When CaLaNi8B2 [P6/mmm] is calculated with r²SCAN, the hyperbolic spectral bandwidth Δ(ħω) is 0.00 eV and the mean imaginary dielectric constant ε₂ due to interband transitions at wavelengths of 800 to 2500 nm is 46.